First-principles data

We ran transition-state theory on r2SCAN+rVV10 with PBEsol's prefactor on a lone Mo adatom at a square-microfaceted A step on Pd(111) (remark: this method missed its lab check on barriers; the adatom is metastable, as it's lower once it enters or rearranges the surface; functionals disagree on its spin; the slab's magnetism may be an artefact) and found that its per-path rate constant for hopping along the foot of the step at 25 °C is 1.1 s⁻¹, its per-path rate constant for hopping along the foot of the step at 100 °C is 370 s⁻¹, its per-path rate constant for hopping along the foot of the step at 250 °C is 290000 s⁻¹ and its per-path rate constant for hopping along the foot of the step at 400 °C is 1.1e+07 s⁻¹. We ran HSE06 on H interstitial in an amorphous In-Sn mixed oxide (In:Sn = 1:1 by moles of metal) (mean over sites) (remark: a learned potential made the glass; probably too shallow; leaves out levels buried in the valence band, so may be too shallow) and found that its occupied KS level of H measured from the conduction-band minimum, q = -1 is -1.68 eV. We ran DD-PBE0 on HSE06 geometries on the point defect Ga<sub>Mg</sub> in B1 MgO (charge 0, spin 1/2, about Oh symmetry, nucleus: O with 6 Mg at 2.10 to 2.11 Å, 4.71 Å from the atom with the most spin, mean of 24 alike) (remark: this charge is never the stable one) and found that its ¹⁷O isotropic hyperfine coupling constant is -4.35 MHz, its anisotropic ¹⁷O hyperfine coupling constant b (A∥ = a + 2b) is -0.22 MHz, its electric quadrupole interaction constant eQV_zz/h of O-17 is 0.13 MHz and its site spin magnetisation (Voronoi-cell integration) is 0.002 electrons. We ran HSE06 on r2SCAN geometries on an O atom (bonded to 3 Ga; 4.00 Å from the defect) at an O vacancy holding one H (charge -1; as H on metal; the missing O was bonded to 3 Ga; nearest metals Ga at 1.4 Å, Ga at 1.7 Å, Ga at 2.1 Å, Ga at 3.1 Å and Ga at 3.5 Å) in Ga<sub>2</sub>O<sub>3</sub> in the amorphous phase (remark: such values missed their lab check; a learned potential made the glass; metals trap two of the electrons) and found that its oxygen-17 quadrupolar coupling C_Q is 5.60 MHz. We ran r2SCAN on Ni_In at the P core of the 90° Shockley partial dislocation in indium phosphide (InP) (space group F-43m) (Burgers vector 1/6⟨112⟩, line along ⟨110⟩, glide plane (111), core structure: glide set, with the double-period reconstruction, one defect per 16.7 Å of line) (remark: this method missed its lab check in Si; includes the potential of a charged line, which depends on the cell) and found that its defect–dislocation binding energy for q = -1, positive for attraction is 0.73 eV. We ran ωB97X-D3(BJ) on the gas-phase oxygen transfer NbHCp2 + N2O → NbH(O)Cp2 + N2 and found that its ΔS‡(298 K, 1 bar) relative to separated reactants on the singlet surface is -166.4 J/(mol K) and its vibrational zero-point component of Δ‡H on the singlet PES referenced to the separated reactants is 3.5 kJ mol⁻¹. We ran RPBE on rescaled r2SCAN geometries on interstitial B (B<sub>i</sub>) diffusion in titanium nitride (Ti<sub>2</sub>N) (space group P4<sub>2</sub>/mnm) (remark: not checked against measurements) and found that its migration energy for three-dimensional diffusion excluding zero-point energy is 2.48 eV and its E<sub>m</sub> for 3D diffusion (incl. r2SCAN ZPE) is 2.46 eV. When aqueous-phase scission of the scandium–oxygen bond in Sc(OH)<sub>2</sub>(H<sub>2</sub>O)-OSc(OH)<sub>2</sub>(H<sub>2</sub>O) (a molecular model for Sc<sub>2</sub>O<sub>3</sub>) by H<sub>2</sub>O<sub>2</sub> (whose oxygen–oxygen bond stays intact) (3 further explicit waters, etchant at 1 mol/L, a path on which the metal first binds the new group) is calculated with r2SCAN-D4/SMD//B3LYP-D4 (remark: this method missed its lab check; the metal has fewer neighbors than in many solids, so may react far more easily than its film; the metal may hold too few waters; ωB97M-V's barriers on metals are below measured ones; forms with a further bridge, which can be much lower, were left out), the Gibbs free energy barrier at 25 °C (largest rise from the reactants or any preceding minimum, including off-path minima) is 44.5 kJ mol⁻¹ and the log₁₀(k<sub>TST</sub>/s⁻¹) per bond (25 °C, [etchant] = 1 M) is 5.0. We ran r2SCAN+rVV10 on one Re atom on free-standing monolayer 1H-WSe2 with O in place of one Se of the upper face (at the transition state for passing through) and found that its out-of-plane position relative to the sheet centre plane is -0.13 angstrom, its Q<sub>B</sub>(Re) is 0.55 e, its Hirshfeld spin moment of Re is 0.40 Bohr magnetons, its total magnetic moment is 1 Bohr magnetons, its distance of closest approach between Re and O atoms is 2.23 angstrom and its distance of closest approach between Re and W atoms is 2.44 angstrom. When the protolytic elimination of HF from RhF<sub>6</sub> + CH<sub>3</sub>OH to form Rh(CH<sub>3</sub>O)F<sub>5</sub> in the gas phase is calculated with PBE0-D3(BJ)//ωB97X-D3(BJ) (remark: the same calculation in ωB97M-V missed its lab check on activation energies; a structure keeps a stray imaginary mode), the ΔH‡(298 K) from separated reactants on the quartet surface is -30.0 kJ mol⁻¹. We ran r2SCAN on an O atom (bonded to 2 In and 2 Zn; to 2 In and 1 Zn without the defect; 3.46 Å from the defect) at an O vacancy with one H 3.8 Å away (charge -1; as H on metal; the missing O was bonded to 1 In, 1 Ga and 2 Zn; the metals nearest to the vacant site are Zn at 1.6 Å, In at 1.6 Å, Zn at 2.1 Å, Zn at 2.4 Å and Ga at 2.9 Å) in amorphous In-Ga-Zn-O (In:Ga:Zn = 1:1:4) (remark: such values missed their lab check; a learned potential made the glass; it may ionize in a larger cell; metals trap two of the electrons, and in HSE06 such forms are almost never as stable as charge +1; the sign means little, as η is near 1) and found that its oxygen-17 quadrupolar coupling C_Q is 1.42 MHz and its EFG tensor asymmetry is 0.95. When the Nb<sub>Hf</sub>-Zr<sub>Hf</sub> associate in monoclinic HfO<sub>2</sub> (charge 0, spin 1/2, about C1 symmetry, nucleus: Hf with 7 O at 2.05 to 2.25 Å, 3.45 Å from the atom with the most spin) is calculated with PBEsol on HSE06 geometries, the site spin magnetisation (Voronoi-cell integration) is 0.009 electrons.